Formula	Symmetry	System	Theory	Remark	Result
TaRu3Al2	P4/mmm	(110) surface, 6.5 Å film	mBEEF	-	calculated band gap Eg 0.00 eV
Ti2Ge	-	film with its surfaces parallel to the (10-10) planes, around 12 angstroms thick, outermost titanium swapped out for tungsten	HSE	-	calculated band gap Eg 0.00 eV
TiV2Ru	F-43m	-	HSE	-	calculated band gap Eg 0.00 eV
C15 TaV2	Fd-3m	substitutional Cd on the Ta site, 1 of 8 replaced	r²SCAN+SOC	-	energy of substitution 1.64 eV
ordered Cd0.2Hg0.6Zn0.2Te	R3m	(11-20) facet, 9.1-Å-thick slab	HSE	-	calculated minimum vertical band gap 1.629 eV
Y3NiGa3Sn2	P31m	neutral Sn vacancy, supercell of 27 atoms	HSE	-	D(E) averaged from about 0.4 eV below to about 0.4 eV above EF 0.403 states/eV per atom
TaPtSSe3	P3m1	neutral antisite Se on the S sublattice, supercell of 24 atoms	OFR2	-	D(E) averaged from about 0.4 eV below to about 0.4 eV above EF 0.354 states/eV per atom
Sc2PdGa3	P6_3/mmc	neutral Sc vacancy, supercell of 36 atoms	HSE	-	D(E) averaged from about 0.4 eV below to about 0.4 eV above EF 0.524 states/eV per atom
MgLa2CBi	P4/mmm	substitutional Sn on the Mg site, 1 of 6 replaced	r²SCAN	-	lattice constant a 5.349 Å; c lattice constant 4.482 Å; average distance from the impurity site to the 2 nearest atoms 2.429 Å; relative change in volume per atom 0.587 %
IrSn	P-3m1	-	optB86b-vdW	-	D(E) averaged from about 0.4 eV below to about 0.4 eV above EF 0.429 states/eV per atom
CaYTeSe	R3m	neutral N in an interstitial position, 28-atom cell, chemical potentials of the pure elements	WC	doubtful: it includes the strain energy of another functional's geometry	E_form -2.00 eV
Rh2Co	P-3m1	-	mBEEF	-	magnetic moment per atom 0.75 μB per atom
CrGeO4	I4_1md	(110) facet, 8.8-Å-thick slab	HSE	-	ionization potential (IP) 8.50 eV
ordered Mg0.25Cd0.25Hg0.5Te	I-42m	substitutional Zn on the Hg site, 1 of 8 replaced	GGA-PBEsol	-	calculated widest DOS gap near the Fermi level EF 0.386 eV; calculated E_gap (HOMO-LUMO) 0.386 eV
ordered K0.5Na0.5SrBr3	R3	-	HSE06+BSE	-	n at 589 nm including e–h interaction 1.851
CaAgF3	R3c	-	r²SCAN	-	formation energy from the elements -2.94 eV/atom